bare RuAl(110), surface Al atom (bonded to 6 Ru and 3 Al, and to Cl of the adsorbate; level with the adsorbate-free surface's top heavy atom) beside reacted ClF3 (split into Cl (on Al and Ru), F (on Al and Ru) and 2 × F (on Al)), coverage 1.00 per nm² / r²SCAN on r²SCAN+rVV10 geometries (remark: other products may be lower) / net Bader charge of the aluminum atom in the ground state 1.90 e / Bader atomic charge q(Al) in the core-hole final state, hole charge counted 0.62 e
amorphous In-Ga oxide (In:Ga = 1:5), O atom (bonded to 3 Ga; 2.88 Å from the defect) at interstitial H (charge +1; as a hydroxyl; nearest metals Ga at 2.4 Å, Ga at 2.5 Å, In at 2.7 Å, Ga at 2.8 Å and Ga at 3.0 Å) / HSE06 on r²SCAN geometries (remark: such values missed their lab check; a learned potential made the glass) / C_Q (e²qQ/h) of ¹⁷O 7.29 MHz
the aqueous oxidation of the Ge-S bond of GeH2(OH)-SGeH3 (a cluster model of GeS2) by H2O2, 3 further explicit waters, etchant at 1 mol/L, multistep oxidation / ωB97M-V/SMD//B3LYP-D4 (remark: this method missed its lab check) / complexation free energy at 25 °C (reactant complex minus separated reactants) 25.9 kJ mol⁻¹ / Gibbs energy of the first intermediate relative to the separated reactants (with the bond whole after the oxidant has split, 25 °C) -65.5 kJ/mol / ΔG(TS2, 2 H transfers) vs. separated reactants at 25 °C -63.9 kJ mol⁻¹ / Gibbs energy of the second intermediate relative to the separated reactants (with the bond whole after the oxidant has split, 25 °C) -104.6 kJ/mol / Gibbs energy of the third intermediate relative to the separated reactants (adduct after the oxidant has split, 25 °C) -96.1 kJ/mol / G_rel of TS4 (Ge-S scission, H transfer, T = 25 °C, isolated reactants as zero) -86.1 kJ mol⁻¹
AlN(0001) (3 NH2 + 1 NH3 on every four surface Al atoms) with the surface product of N-H* + MoOCl4 → N-MoOCl3* + HCl, reaction MoOCl3* + H2 → MoHCl3(OH)*, at a gas pressure of 10 Pa, in a 1.00 nm² simulation cell / transition-state theory on rev-vdW-DF2//r²SCAN+rVV10 (remark: not checked against measurements; the polar slab has an unscreened field; the precursor's own reaction is doubtful; the product can fall back, so it assumes a further step that takes 1 s; the reference surface relaxed to a lower form; with estimated vibrations) / log10 of the site-normalised net rate (s⁻¹) at 150 °C, parallel reactions not considered -20.7 / log10 of the site-normalised net rate (s⁻¹) at 250 °C, parallel reactions not considered -18.5 / log10 of the site-normalised net rate (s⁻¹) at 350 °C, parallel reactions not considered -17.4 / log10 of the site-normalised net rate (s⁻¹) at 450 °C, parallel reactions not considered -16.6
Mo-doped polar orthorhombic (Pca2_1) HfO2 with Mo on 12.5% of the cation sites and compensating vacancies on 6.25% of the cation sites, stress-free, one Hf26Mo4O64 SQS, monodomain, 1 = long axis, 3 = polarization direction with fluorite as the nonpolar reference / HSE06 (remark: not checked against measurements) / piezoelectric tensor element e31 -2.32 C m⁻² / piezoelectric tensor element e32 -1.43 C m⁻² / piezoelectric tensor element e15 -0.54 C m⁻² / piezoelectric tensor element e24 0.42 C m⁻²
TiN(001)/a-HfO2/TiN(001) MIM structure, N atom (bonded to 6 Ti at 2.09 to 2.15 Å; 3.0 Å from the defect's centre; 2.1 Å into the electrode from the electrode's outer plane) at an N vacancy (4.2 Å into the electrode from the electrode's outer plane) in a stack / LAK ΔSCF on r²SCAN geometries (remark: atoms' shifts narrowly missed their lab check; one small model of the interface; the stack has a lower, rebuilt form) / N 1s binding energy relative to the Fermi level, calibrated to one measured line 397.23 eV / N 1s XPS chemical shift from the mean line of the electrode interior in the defect-free stack 0.17 eV
vacancy-compensated Sc-doped Pca2₁ Hf0.5Zr0.5O2, Sc on 6.25% of cation sites and vacancies on 1.56% of O sites, on a (001) polar-phase template at +3% epitaxial strain, in its own energetically favored orientation, one Hf15Zr15Sc2O63 quasirandom configuration / HSE06 on r²SCAN+rVV10 geometries (remark: not checked against measurements) / calculated E_gap (counting any defect levels) 5.09 eV
gas-phase reaction [Ga(NHMe)3]2 → 2 Ga(NHMe)3 / ωB97M(2)//PBE0-D3(BJ) (remark: not checked against measurements) / dissociation enthalpy at 298 K 167.3 kJ mol⁻¹
the gas-phase reaction Mo(CO)5 + Si(OH)2(OSiH3)2 → MoH(OSi(OH)(OSiH3)2)(CO)5, second reactant: a molecular model of a geminal silanol; surface modeled: silica / r²SCAN-D4//ωB97X-D3(BJ) (remark: not checked against measurements) / enthalpic barrier at 298 K from infinitely separated reactants along the singlet reaction path 59.2 kJ mol⁻¹
a free-standing (100) film of 6 cation layers cut from monoclinic (P21/c) ZrO2, with 1 × (3 O replaced by 2 N) on each face per 28 Å² cell / one-shot HSE06 on r²SCAN+rVV10 orbitals and geometries (remark: this method missed its lab check; the k-mesh can miss a band edge) / ionization energy from the bulk VBM averaged over both surfaces 6.66 eV
vacancy-compensated Gd-doped Pca2₁ Hf0.5Zr0.5O2, Gd on 6.25% of cation sites and vacancies on 1.56% of O sites, film orientation (001), biaxial strain +1%, one Hf15Zr15Gd2O63 SQS, switching path: uniform, polar ↔ spacer layer swap / LDA (remark: the same calculation in r2SCAN+rVV10 missed its lab check; real films switch at far lower fields) / intrinsic E_c from the steepest slope of the path (forward) 18.2 MV/cm / intrinsic coercive field from max. dE/dP along the path, backward switching 24.7 MV/cm
gas-phase dissociation Ru(dmbd)⁺ → Ru + dmbd⁺, dmbd: 2,3-dimethylbutadiene / ωB97M-V//ωB97X-D3(BJ) (remark: not checked against measurements; unsure, as CCSD(T) disagrees; an atom's spin-orbit lowering may be too small) / ΔE of dissociation at 0 K 4.71 eV
polar orthorhombic (Pca21) ZrO2 with Al on 6.25% of the cation sites and compensating vacancies on 1.56% of the O sites, stress-free, one quasi-random Zr30Al2O63 cell, single domain, axis 1 the long one and 3 along the polarization as counted from fluorite / LDA (remark: not checked against measurements) / piezoelectric tensor element e31 -1.23 C m⁻² / piezoelectric tensor element e32 -2.29 C m⁻² / piezoelectric tensor element e15 -0.28 C m⁻² / piezoelectric tensor element e24 1.07 C m⁻²
alpha-quartz SiO2, V_{O} defect, total magnetic moment 1 μB for q = +1 and 0 μB for q = 0, metastable configuration at q = +1 / DD-r²SCAN (remark: one charge is never the lowest (negative U); such barriers missed their lab check, and real ones can be far lower) / Marcus activation energy for hole capture by the defect in charge state 0 0.12 eV
β-Si3N4(0001) surface with 6.0 NH2 and 6.0 NH groups per nm², Si atom (in C3H7Cl2Si; bonded to C and 2 Cl, and to N of the surface) of the adsorbed product of the step N-H* + Si(nPr)Cl3 → N-Si(nPr)Cl2* + HCl, surface concentration Γ = 0.67 nm⁻² / HSE06 ΔSCF on r²SCAN+rVV10 geometries (remark: its lab check passed, but had no case like this; the product may have lower forms) / binding energy E_b of the silicon 2p3/2 level with respect to the vacuum level of the surface without adsorbates (calibrated to one measured line) 106.40 eV / E_B(Si 2p3/2) − E_B(substrate Si 2p3/2) 1.72 eV
tetragonal Ca5Ge3 in I4/mcm, no. 140, r2SCAN-relaxed structure / PBEsol (remark: the structure isn't fully relaxed) / average Fermi velocity 2.12 ×10⁵ m/s
zincblende Al0.83Sc0.17N with 33.3% Ga cation substitution, zero pressure, one Al24Ga16Sc8N48 SQS / HSE06 on r²SCAN+rVV10 geometries (remark: this method missed its lab check) / calculated E_gap (counting any defect levels) 4.33 eV
monoclinic (P21/c) Hf0.5Zr0.5O2 with Sc on 12.5% of the cation sites and compensating vacancies on 3.12% of the O sites, stress-free, one quasi-random Hf14Zr14Sc4O62 cell / LDA (remark: not checked against measurements) / tr(ε_∞)/3 5.03
gaseous Al(NMe2)3⁺, doublet, cation of: tris(dimethylamido)aluminium / ωB97X-D3(BJ) / length of the shortest bond between central Al and ligand N 1.743 Å / maximum centre-to-ligand Al–N distance 1.936 Å / smallest N–Al–N bond angle 112 ° / max. bond angle N-Al-N 137 °
gas-phase dissociative electron attachment e⁻ + HfCp(NMe2)2 → Hf(NMe2)2 + Cp⁻ / B2GP-PLYP-D3(BJ)//ωB97X-D3(BJ) (remark: not checked against measurements) / thermochemical onset at 0 K 2.48 eV
wurtzite ZnO(0001) surface hydroxylated with 5.6 OH/nm² at bridging sites, reaction HfCl4 → HfCl3* + Cl*, simulation cell cross-section 1.08 nm² / HSE06-D3(BJ)//r²SCAN+rVV10 (remark: not checked against measurements; the polar slab has an unscreened field) / ΔE_rxn (separated reactants → adsorbed products) -3.81 eV
bare TiN(100), tricarbonyl(1,3-cyclohexadiene)ruthenium adsorbed on a full inhibitor layer of butanal (bound by butanal → C4H7O* + ½ H2; 5.6 per nm²), less one molecule per cell,, 1.78 nm² cell, gas at 10 Pa / transition-state theory on rev-vdW-DF2//r²SCAN+rVV10 (remark: not checked against measurements; its electronic state is in doubt; with estimated vibrations) / log₁₀ of the equilibrium fractional surface coverage of the undissociated molecule at 250 °C, reactions excluded -10.6
a-InGaZnO4, O atom (bonded to 1 In, 1 Ga and 1 Zn; 2.38 Å from the defect) at an O vacancy (charge +2; the missing O was bonded to 1 In and 2 Zn; nearest metals In at 2.2 Å, Zn at 2.4 Å, Zn at 2.5 Å, Ga at 2.7 Å and Ga at 2.8 Å) / HSE06 on r²SCAN geometries (remark: such values missed their lab check; a learned potential made the glass) / C_Q (e²qQ/h) of ¹⁷O 5.97 MHz
rearranged form of bare monoclinic HfO2(001), recoil ejection of Hf from the surface, Hf atom 0.92 Å below the topmost atom, with 5 Hf-O bonds to the surface, 15.09 eV recoil along the outward surface normal, 1.06 nm² cell, 0 K, single trajectory / r²SCAN molecular dynamics (remark: may be off, as the trajectory didn't conserve energy well) / potential energy change at 14.41 fs 1.78 eV / potential energy change at 26.91 fs 3.56 eV / potential energy change at 43.64 fs 5.47 eV / potential energy change at 61.62 fs 7.31 eV / potential energy change at 79.62 fs 8.60 eV / potential energy change at 104.89 fs 10.13 eV
amorphous mixed oxide of indium, gallium and zinc in the atomic proportions 10:1:1, O atom (neighbours Ga at 1.88 Å (which has 4 O), In at 2.09 Å (5 O), In at 2.18 Å (5 O), In at 2.58 Å (6 O); 2.48 Å from the defect) at an O vacancy (charge +2; the missing O was bonded to 3 In; nearest metals In at 2.3 Å, In at 2.3 Å, In at 2.5 Å, In at 3.1 Å and In at 3.2 Å), broadening of 1 eV, energy axis shifted so the ZnO peak matches experiment / LAK with a full core hole on r²SCAN geometries (remark: not checked against measurements; a learned potential made the glass) / O K-edge absorption intensity at the top of peak 1 of 3 (as a cross section) 0.85 Mb / cross section at the 2nd of 3 maxima in the O K-edge NEXAFS 0.82 Mb / σ_peak (O K-edge XAS, peak 3 of 3) 0.37 Mb
Si0.5Ge0.5(100)-(2×1), with one H on each dimer atom, etch step (*Si)2GeH2 + H(g) → (*Si)GeH3 + *Si• (H• breaking the Ge-Si back bond, from the Ge side; once the site has reacted with 1 H2), at a site where one Ge atom starts bonded to H at 1.53, H at 1.54, Si at 2.39, Si at 2.40 Å, 1.22 nm² cell / HSE06-D3(BJ)//r²SCAN+rVV10 with a CCSD(T) cluster correction (remark: not checked against measurements; one random arrangement of the alloy) / ΔE_rxn (separated reactants → product) -0.89 eV
monoclinic (P21/c) Hf0.5Zr0.5O2 with Gd on 18.8% of the cation sites and compensating vacancies on 4.69% of the O sites, stress-free, one quasi-random Hf13Zr13Gd6O61 cell / PBEsol (remark: not checked against measurements; the polar phase is strongly distorted; a more distorted form of the stress-free polar phase is lower) / energy above the polar orthorhombic phase (Pca2_1) -20.9 meV per formula unit
gaseous CrI2⁺, sextet, rearranged, cation of: chromium diiodide / ωB97M-V//ωB97X-D3(BJ) (remark: the quartet is spin-contaminated, so the true gap may differ much) / electronic energy gap (quartet minus sextet) 0.19 eV
bare Co(0001), reaction Hf(NMe2)4 → Hf(NMe2)3* + NMe2* (Hf(NMe2)4 = tetrakis(dimethylamido)hafnium) at a full inhibitor layer of aniline (bound by aniline → C6H6N* + ½ H2; 2.0 per nm²), 1.47 nm² cell, gas at 10 Pa / transition-state theory on optB88-vdW//r²SCAN+rVV10 (remark: not checked against measurements; the inhibitors move aside, over an unknown barrier; the product can fall back, so it assumes a further step that takes 1 s; with estimated vibrations) / log10 of the site-normalised net rate (s⁻¹) at 150 °C, parallel reactions not considered -9.2 / log10 of the site-normalised net rate (s⁻¹) at 250 °C, parallel reactions not considered -11.0 / log10 of the site-normalised net rate (s⁻¹) at 350 °C, parallel reactions not considered -12.2
amorphous mixed oxide of indium, gallium and zinc in the atomic proportions 1:2:1, Ga atom (bonded to 4 O; to 5 O without the defect; 3.78 Å from the defect) at an O vacancy holding one H (charge -1; as H on metal; the missing O was bonded to 2 In and 1 Ga; nearest metals Ga at 1.6 Å, In at 1.9 Å, In at 2.3 Å, In at 3.2 Å and Zn at 3.3 Å) / r2SCAN (remark: not checked against measurements; a learned potential made the glass; metals trap two of the electrons, and in HSE06 such forms are almost never as stable as charge +1; without the cell's charged background, about 0.2 eV higher per unit of positive charge; with the core hole its sign may differ) / initial-state Ga 1s core-level binding energy shift relative to the Ga average in the defect-free film -0.21 eV / initial-state ΔBE(Ga 1s) vs. the same atom without the defect 0.04 eV
Cu2O(100) with 5.6 bridging OH/nm² (model of native copper oxide), reaction Zr(NMe2)4 → Zr(NMe2)3* + NMe2* (with further changes of bonds; Zr(NMe2)4 = tetrakis(dimethylamido)zirconium), simulation cell cross-section 1.43 nm² / optB88-vdW//r²SCAN+rVV10 (remark: r2SCAN+rVV10 missed its lab check on barriers; crowded by its periodic images; the saddle may be that of another motion) / TS energy relative to separated reactants -0.95 eV
chlorine substituting for oxygen in amorphous gallium zinc oxide with Ga:Zn = 1:5, O site, originally CN = 4 with r(O–Zn) = 1.82, 2.05, 2.12, 2.18 Å / r2SCAN (remark: a learned potential made the glass; not checked against measurements; one site in one model; in a larger cell the conduction band may take its electrons) / (+1/-1) thermodynamic transition level below the conduction band edge -0.44 eV